First-principles data

Formula, Case, Theory, Remark, Result
Al/Rh-terminated RhAl(110) with one Al atom 4.3 Å below the surface replaced by Cl, -, r²SCAN+rVV10 on rescaled rev-vdW-DF2 geometries, the same calculation in rev-vdW-DF2 missed its lab check on pure metals, Cl_Al defect formation energy with chemical potentials fixed by gas-phase HCl minus ½ H2 for Cl and the elemental solid for Al 6.64 eV
P in place of one Mo atom 2.3 Å below the stepped Mo(321) surface, -, RPBE on rescaled rev-vdW-DF2 geometries, the same calculation in rev-vdW-DF2 missed its lab check on pure metals, "ΔE_sub (P from PH3(g) − 3/2 H2(g), Mo to Mo(s)) 0.33 eV; segregation energy E_seg with respect to the same type of site at a depth of 4.0 Å (negative if this site is favoured) -0.08 eV"
N in place of one Ti atom 4.0 Å below the Al-terminated Al3Ti(110) surface, N relaxes off the site, RPBE on rescaled rev-vdW-DF2 geometries, the same calculation in rev-vdW-DF2 missed its lab check on pure metals, "ΔE_sub (N from NH3(g) − 3/2 H2(g), Ti to Ti(s)) 2.61 eV"
single O dopant replacing a host atom 2.2 Å under the Ir(111) surface, O moves off-site on relaxation, BEEF-vdW on rescaled rev-vdW-DF2 geometries, the same calculation in rev-vdW-DF2 missed its lab check on pure metals, "O-for-Ir substitutional energy with μ(O) = E(H2O, gas) − E(H2, gas) and μ(Ir) = E(solid Ir) per atom 3.79 eV; segregation energy E_seg with respect to the same type of site at a depth of 4.4 Å (negative if this site is favoured) -0.45 eV"
single S-for-Al substitution in the surface plane of CoAl(110) with mixed Al/Co termination, -, r²SCAN+rVV10 on rescaled rev-vdW-DF2 geometries, the same calculation in rev-vdW-DF2 missed its lab check on pure metals; the slab may have a lower magnetic state, "S-for-Al substitutional energy with μ(S) = E(H2S, gas) − E(H2, gas) and μ(Al) = E(solid Al) per atom 0.29 eV; segregation energy E_seg with respect to the same type of site at a depth of 4.1 Å (negative if this site is favoured) -2.53 eV"
single Sn-for-Si substitution 0.3 Å under the mixed Ni–Si termination of NiSi(111), lattice parameters b < a < c, r²SCAN+rVV10 on rescaled rev-vdW-DF2 geometries, the same calculation in rev-vdW-DF2 missed its lab check on pure metals, substitutional energy of Sn at the Si site (reference states: crystalline α-Sn and Si) -0.19 eV; segregation energy E_seg with respect to the same type of site at a depth of 4.9 Å (negative if this site is favoured) -1.49 eV
Ga substituting for one Nb atom at a depth of 3.3 Å in Si-terminated NbSi2(10-12), -, RPBE on rescaled rev-vdW-DF2 geometries, the same calculation in rev-vdW-DF2 missed its lab check on pure metals, "ΔE_sub (Ga from GaH3(g) − 3/2 H2(g), Nb to Nb(s)) 2.21 eV; segregation energy E_seg with respect to the same type of site at a depth of 4.1 Å (negative if this site is favoured) -0.43 eV"
substitutional O at the W site 3.1 Å below the Si-terminated (112) surface of tetragonal WSi2, O moves off-site on relaxation, BEEF-vdW on rescaled rev-vdW-DF2 geometries, the same calculation in rev-vdW-DF2 missed its lab check on pure metals, "O-for-W substitutional energy with μ(O) = E(H2O, gas) − E(H2, gas) and μ(W) = E(solid W) per atom 2.70 eV; segregation energy E_seg with respect to the same type of site at a depth of 5.1 Å (negative if this site is favoured) -0.80 eV"
Si-terminated C49-TiSi2(021) with one Ti atom 1.0 Å below the surface replaced by F, "axes a < c < b, F relaxes off the site", rev-vdW-DF2, "this method missed its lab check on pure metals; the real surface would probably be partly covered by its own adatoms; metastable, as the impurity lies over 1 eV lower away from the site", F_Ti defect formation energy with chemical potentials fixed by gas-phase HF minus ½ H2 for F and the elemental solid for Ti 2.64 eV; segregation energy E_seg with respect to the same type of site at a depth of 4.5 Å (negative if this site is favoured) -1.36 eV
"I_Mo in MoSi2(110) (tetragonal, Mo/Si termination, site depth 4.6 Å)", -, BEEF-vdW on rescaled rev-vdW-DF2 geometries, the same calculation in rev-vdW-DF2 missed its lab check on pure metals, I_Mo defect formation energy with chemical potentials fixed by gas-phase HI minus ½ H2 for I and the elemental solid for Mo 8.28 eV
As in place of one Ti atom 4.2 Å below the TiN(100) surface, -, RPBE on rescaled rev-vdW-DF2 geometries, the same calculation in rev-vdW-DF2 missed its lab check on pure metals, "ΔE_sub (As from AsH3(g) − 3/2 H2(g), Ti to Ti(s)) 6.18 eV"
Al/Ni-terminated NiAl(110) with one Al atom 2.1 Å below the surface replaced by Pd, -, r²SCAN+rVV10 on rescaled rev-vdW-DF2 geometries, the same calculation in rev-vdW-DF2 missed its lab check on pure metals, substitution energy of Pd for Al relative to bulk Pd and bulk Al 1.25 eV; segregation energy E_seg with respect to the same type of site at a depth of 4.2 Å (negative if this site is favoured) 0.24 eV
Mo in place of one Ta atom 4.0 Å below the Al-terminated Al3Ta(110) surface, -, BEEF-vdW on rescaled rev-vdW-DF2 geometries, the same calculation in rev-vdW-DF2 missed its lab check on pure metals, substitution energy of Mo for Ta relative to bulk Mo and bulk Ta -0.05 eV
one P atom filling a single Si vacancy in the uppermost plane of the Co/Si-terminated CoSi2 (110) facet, -, rev-vdW-DF2, this method missed its lab check on pure metals, "ΔE_sub (P from PH3(g) − 3/2 H2(g), Si to Si(s)) -0.69 eV; segregation energy E_seg with respect to the same type of site at a depth of 3.8 Å (negative if this site is favoured) -0.49 eV"
Mg in place of one Si atom 3.1 Å below the Si-terminated PtSi(011) surface, axes b < a < c, rev-vdW-DF2, this method missed its lab check on pure metals, substitution energy of Mg for Si relative to bulk Mg and bulk Si -0.54 eV; segregation energy E_seg with respect to the same type of site at a depth of 5.1 Å (negative if this site is favoured) -0.08 eV
Cl in place of one Co atom 3.0 Å below the Co/Si-terminated CoSi(100) surface, Cl relaxes off the site, BEEF-vdW on rescaled rev-vdW-DF2 geometries, the same calculation in rev-vdW-DF2 missed its lab check on pure metals; the clean slab may be magnetic, substitution energy with Cl referenced to HCl(g) − ½ H2(g) and Co to ferromagnetic bulk Co 5.60 eV